compound, symmetry, theory, computed band-gap energy [eV]
MgCuIn, I4mm, HSE, 0.00